## a-HfO2 slab with 6.7 surface OH per nm², reaction O-[C2H6ClSi]* + Hf(NMe2)4 → O-Hf(NMe2)3* + [C2H6ClSi]NMe2 (Hf(NMe2)4 = tetrakis(dimethylamido)hafnium) at a full inhibitor layer of dichlorodimethylsilane (bound by SiMe2Cl2 + H* → SiC2H6Cl* + HCl; 3.3 per nm²), less one molecule per cell,, at a gas pressure of 10 Pa, in a 1.19 nm² simulation cell
transition-state theory on ωB97M-V//r²SCAN+rVV10 results
remark: not checked against measurements; an unconfirmed saddle; one patch of a glass that a learned potential made; with estimated vibrations
log10(r_net / s⁻¹) per site at 150 °C, competing reactions neglected: -16.1
log10(r_net / s⁻¹) per site at 250 °C, competing reactions neglected: -14.3
log10(r_net / s⁻¹) per site at 350 °C, competing reactions neglected: -13.0

## bare tungsten(110), reaction HfCl4 → HfCl3* + Cl* at a full inhibitor layer of phenol (bound by phenol → C6H5O* + ½ H2; 2.7 per nm²), less one molecule per cell,, 1.48 nm² periodic slab model
r²SCAN+rVV10 results
Bader charge on the reacting Hf atom in the transition state: 1.85 e
Bader charge on the reacting Cl atom in the transition state: -0.64 e

## bare TiN(100), reaction [C6H5O]* + MoCl5 → Cl* + [C6H5O]MoCl4 at a full inhibitor layer of phenol (bound by phenol → C6H5O* + ½ H2; 5.6 per nm²), 1.78 nm² cell
r²SCAN+rVV10 results
remark: not checked against measurements; from a constrained structure, not a true saddle; its electronic state is in doubt; the adsorbed precursor is ionized, so this holds only at about one per cell
reaction barrier from the adsorbed state: 6.23 eV

## bare ruthenium(0001), reaction Hf(NMe2)4 → C8H23HfN4* + H* (by C-H scission; Hf(NMe2)4 = tetrakis(dimethylamido)hafnium) at a full inhibitor layer of benzenethiol (bound by PhSH → C6H5S* + ½ H2; 1.9 per nm²), less one molecule per cell,, at a gas pressure of 10 Pa, in a 1.57 nm² simulation cell
transition-state theory on r²SCAN+rVV10 results
remark: not checked against measurements; with estimated vibrations
Arrhenius Ea of the reaction from the adsorbed state at 250 °C: 0.44 eV
log₁₀ of the Arrhenius prefactor for the surface reaction starting from the adsorbed state, in s⁻¹, at 250 °C: 13.1
log10 of the first-order rate constant for reaction of the adsorbed species, in s⁻¹, at 250 °C: 8.9
log10 of the backward rate constant (s⁻¹) at 250 °C: 6.1
log10 of the probability of reaction per gas-surface collision at 250 °C: 0.0

## methyl-functionalized amorphous SiO2 (model of SiOCH) with 2.8 Si-CH3/nm² and 1.4 OH/nm², reaction O-H* + Ru(acac)2(CO)2 → O-Ru(acac)(CO)2* + Hacac (Ru(acac)2(CO)2 = bis(acetylacetonato)dicarbonylruthenium) at a full inhibitor layer of acetic acid (bound by AcOH + OH* → C2H3O2* + H2O; 0.7 per nm²), at a gas pressure of 10 Pa, in a 1.45 nm² simulation cell
transition-state theory on rev-vdW-DF2//r²SCAN+rVV10 results
remark: not checked against measurements; crowded by its periodic images; from a constrained structure, not a true saddle; one patch of a glass that a learned potential made; the slab may have a lower form; the top may be a constrained point on the way into the layer; with estimated vibrations
Arrhenius Ea of the reaction from the adsorbed state at 250 °C: 1.98 eV
log10 of the first-order rate constant for reaction of the adsorbed species, in s⁻¹, at 250 °C: -7.4

## bare copper(111), reaction Ru(tmm)(CO)3 → Ru(tmm)(CO)2* + CO* (Ru(tmm)(CO)3 = tricarbonyl(trimethylenemethane)ruthenium) at a full inhibitor layer of hexanethiol (bound by HexSH → C6H13S* + ½ H2; 6.1 per nm²), at a gas pressure of 10 Pa, in a 1.48 nm² simulation cell
transition-state theory on r²SCAN+rVV10 results
remark: not checked against measurements; a surface atom is drawn up, over an unknown barrier; from a constrained structure, not a true saddle; with estimated vibrations
log₁₀ of the Arrhenius prefactor for the surface reaction starting from the adsorbed state, in s⁻¹, at 250 °C: 12.6
log10 of the first-order rate constant for reaction of the adsorbed species, in s⁻¹, at 250 °C: -70.0